Computed values

formation of a rearranged MoH₂F⁺ ion via e⁻ + MoH₂F₂ → MoH₂F⁺ + F + 2e⁻ in the gas phase | r²SCAN-D4//ωB97X-D3(BJ) (remark: not checked against measurements; a ground state's spin is unsure) | thermochemical threshold at 0 K 13.88 eV
the gas-phase dissociative ionization e⁻ + SiF3(O2CH) → SiF2(O2CH) + F⁺ + 2 e⁻ | PBE0-D3(BJ)//ωB97X-D3(BJ) (remark: not checked against measurements) | thermochemical threshold at 0 K 23.99 eV
electron-impact ion-pair formation of Y⁺ and I⁻ from gas-phase YI | PBE0-D3(BJ)//ωB97X-D3(BJ) (remark: not checked against measurements; a ground state's spin is unsure) | thermochemical threshold at 0 K 6.88 eV
dissociative ionization of gas-phase RuF₂Cl₂ by electron impact to give RuFCl₂⁺ + F + 2e⁻ | PBE0-D3(BJ)//ωB97X-D3(BJ) (remark: not checked against measurements; a ground state's spin is unsure) | thermochemical threshold at 0 K 12.91 eV